DFT results

According to PET-OMat-S (machine-learned potential), AlB₂N₃ in Cmc2₁ (+3% biaxial strain in the (001) plane, other dimensions held) has an energy relative to the unstrained cell of 29.64 meV/atom and a mean in-plane stress, positive in tension of 20.18 GPa.